Computed values

P63/mmc MoSe2(0001) on Fd-3m ZnGa2O4(111) / r2SCAN+rVV10 with HSE06 band edges / VBO (film relative to the substrate) 0.27 eV / CBO (film relative to the substrate) -2.75 eV
Ba2CaWO6(001)/BaZrN2(001) / r2SCAN+rVV10 with HSE06 band edges / VBO (film relative to the substrate) -1.60 eV / CBO (film relative to the substrate) 0.66 eV
Cmc21 Cs2S3(010) on F-43m ZnS(110) / r2SCAN+rVV10 with HSE06 band edges / VBO (film relative to the substrate) 2.66 eV / CBO (film relative to the substrate) 1.67 eV
Fm-3m PbSe(100) on P4/nmm SnO(001) / r2SCAN+rVV10 with HSE06 band edges / VBO (film relative to the substrate) 0.15 eV
GaAs(100)/CuBr(100), coincidence cell 2 / r2SCAN+rVV10 with dielectric-dependent hybrid r2SCAN band edges (remark: not checked against measurements) / VBO (film relative to the substrate) 0.29 eV / CBO (film relative to the substrate) -1.04 eV; vs experiment: the interface of GaAs with CuBr: valence band offset 0.85 eV (GaAs's edge is the higher, photoemission), conduction band offset 0.74 eV (in size, photoemission)
Ba4As2O(001)/NdOCl(001) / r2SCAN+rVV10 with HSE06 band edges (remark: 4f levels left out) / VBO (film relative to the substrate) 4.43 eV / CBO (film relative to the substrate) -0.38 eV
HfS3(001)/YF3(010) / r2SCAN+rVV10 with HSE06 band edges / VBO (film relative to the substrate) 3.89 eV / CBO (film relative to the substrate) -4.48 eV
AgInS2(110)/AlInP2(100) [zincblende (110)] / r2SCAN+rVV10 with dielectric-dependent hybrid r2SCAN band edges (remark: not checked against measurements) / VBO (film relative to the substrate) -0.49 eV / CBO (film relative to the substrate) -1.11 eV
InGaSb2(001) [zincblende (100)]/ZnSnSb2(100), coincidence cell 3 / r2SCAN+rVV10 (remark: not checked against measurements) / VBO (film relative to the substrate) -0.06 eV / CBO (film relative to the substrate) -0.26 eV
I-42d AgGaTe2(110) on I-42d ZnSnSb2(110) / hybrid DFT (HSE06) (remark: not checked against measurements) / VBO (film relative to the substrate) -0.56 eV / CBO (film relative to the substrate) 0.14 eV
P-4m2 AlGaAs2(100) [zincblende (110)] on I-42d CuGaSe2(110) / r2SCAN+rVV10 with HSE06 band edges (remark: not checked against measurements) / VBO (film relative to the substrate) 0.21 eV / CBO (film relative to the substrate) 0.60 eV
F-43m GaN(110) on Pna21 BeSiN2(010) / r2SCAN+rVV10 with HSE06 band edges / VBO (film relative to the substrate) 0.96 eV / CBO (film relative to the substrate) -2.53 eV
Cr2O3(01-12)/ZnO(10-10) / r2SCAN+rVV10 with HSE06 band edges / VBO (film relative to the substrate) -0.14 eV / CBO (film relative to the substrate) 1.88 eV
Ba3As2O8(0001)/Bi2Se3(0001) / r2SCAN+rVV10 with HSE06 band edges / VBO (film relative to the substrate) 0.10 eV
P41212 SiO2(100) on P63/mmc LaSeF(10-10) / r2SCAN+rVV10 with HSE06 band edges / VBO (film relative to the substrate) -4.36 eV / CBO (film relative to the substrate) 0.75 eV
I-42d MgGeAs2(001) on I-42d CdSnAs2(100) / r2SCAN+rVV10 with HSE06 band edges (remark: not checked against measurements) / VBO (film relative to the substrate) -0.32 eV / CBO (film relative to the substrate) 1.00 eV
LaN(100)/Y2MoO6(100) / r2SCAN+rVV10 with HSE06 band edges / VBO (film relative to the substrate) 2.06 eV / CBO (film relative to the substrate) -0.63 eV
Cu2ZnGeTe4(001)/ZnRh2O4(100) / r2SCAN+rVV10 with HSE06 band edges / VBO (film relative to the substrate) 1.09 eV / CBO (film relative to the substrate) -1.46 eV
hexagonal MoS2(0001)/CoAsS(120) / r2SCAN+rVV10 with HSE06 band edges / VBO (film relative to the substrate) 0.12 eV / CBO (film relative to the substrate) -0.22 eV
RbCl(100)/YPtSb(100) / r2SCAN+rVV10 with HSE06 band edges / VBO (film relative to the substrate) -5.49 eV / CBO (film relative to the substrate) 0.16 eV
rhombohedral BaTiO3(11-20)/Ge(110) / r2SCAN+rVV10 with HSE06 band edges / VBO (film relative to the substrate) -3.73 eV / CBO (film relative to the substrate) -0.73 eV; vs experiment: the interface of Ge with BaTiO3: conduction band offset 0.1 eV (in size, approximate; epitaxial a-axis film on Ge with half-monolayer Sr template)
Fd-3m Ge(110) on P-4m2 InGaAs2(112) [zincblende (110)], fit 3 / r2SCAN+rVV10 (remark: not checked against measurements) / VBO (film relative to the substrate) 0.37 eV / CBO (film relative to the substrate) 0.50 eV
PbS(100)/Ba5Ta4O15(0001) / r2SCAN+rVV10 with HSE06 band edges / VBO (film relative to the substrate) 2.84 eV
Cu2CdSiTe4(103)/HfSe3(101) / r2SCAN+rVV10 with HSE06 band edges / VBO (film relative to the substrate) 0.23 eV / CBO (film relative to the substrate) 0.55 eV